Computed values

| Crystal | Symmetry | Functional | Bulk modulus B_0 [GPa] |
|---|---|---|---|
| PdFr2F6 | Fm-3m | DFT-HSE06 | 15 |